First-principles data

formula & case & theory & remark & bond length Cl-W [Å] & height above the adsorbate-free surface's top heavy atom [Å] \\
\hline
β-Si$_{3}$N$_{4}$(0001) slab terminated by 6.0 NH$_{2}$ and 6.0 NH per square nanometer of surface & Cl atom (in Cl3H3N2W; bonded to W; one of 3 alike) of the adsorbed product of the step N-WCl4* + N2H4 → N-WCl3(NHNH2)* + HCl (earlier: WCl5 binds at N-H and loses Cl as HCl), surface coverage 0.67 nm⁻² & r2SCAN+rVV10 & the product may have lower forms & 2.37 & 2.3 \\